First-principles data

Crystal; Space group; Case; Functional; Remark; Surface energy per unit area [J/m2]
orthorhombic Al10Ge2O19(0 4 1); Cmc2_1; -; r2SCAN meta-GGA; may be polar; 1.59
monoclinic Ni4B3(1 1 -1); -; no spin; r2SCAN meta-GGA; -; 2.13